First-principles data

BaIrIn4 (Pmma), Al substituting for In (next to 2 Ir), 1 in 16 by PBEsol -> substitutional energy -0.58 eV
Ba₂SrPd₄Bi₃ (#21), cadmium replacing bismuth (Cd_Bi) (5-fold site), 1 in 9 by PET-OMAD-S (machine-learned potential) -> substitutional energy 0.66 eV
PdNb₂S₆ (#12), phosphorus replacing sulfur (P_S) (site 1 of 3), 1 in 18 by PET-OMAD-S (machine-learned potential) (remark: doubtful: it includes the strain energy of another functional's geometry) -> substitutional energy 1.51 eV
Cu2Ti3O8 (C2/m), Nb substituting for Ti (site 1 of 2), 1 in 6 by PET-OMat-S+D3(BJ) (machine-learned potential) (remark: not the ground state) -> substitutional energy 1.07 eV
Hf₃Ge₂ (#127), tin replacing hafnium (Sn_Hf) (4-fold site), 1 in 18 by HSE06 (remark: doubtful: it includes the strain energy of another functional's geometry) -> substitutional energy 2.00 eV
LaSF (#187), oxygen replacing fluorine (O_F), 1 in 18 by r²SCAN+rVV10 -> substitutional energy 2.96 eV
WMn₂ (#227), iron replacing manganese (Fe_Mn), 1 in 16 by HSE06 -> substitutional energy -0.35 eV
Ti4ZnInN2 (P-6m2), C substituting for N, 1 in 8 by HSE06 -> substitutional energy 1.34 eV